Calculated properties

crystal & symmetry & functional & spin splitting of the valence band [meV] & coefficient α of the SOC-induced valence-band spin splitting [eV Å] & conduction band spin-splitting energy [meV] & spin-splitting parameter α of the conduction band [eV Å] \\
\hline
HgCa2Cl6 & C2/m, no. 12 & r2SCAN+SOC & 0.00 & 0.00 & 0.00 & 0.00 \\
Mg2CaP2 & P-3m1, no. 164 & r2SCAN+SOC & 0.00 & 0.00 & 0.00 & 0.00 \\